{"formula": "CHOH on Ru(0001) precovered with 1.3 ethylbenzene molecules per nm²", "case": "1.59 nm² cell, PhEt: ethylbenzene", "xc": "rev-vdW-DF2", "remark": "an adsorbed state may be short-lived", "d_min(C–Ru), adsorbate C to surface Ru [Å]": 2.05, "d_min(O–Ru), adsorbate O to surface Ru [Å]": 2.25, "intramolecular C–H bond length of the adsorbed species [Å]": 1.10, "intramolecular C–O bond length of the adsorbed species [Å]": 1.50, "intramolecular O–H bond length of the adsorbed species [Å]": 0.98}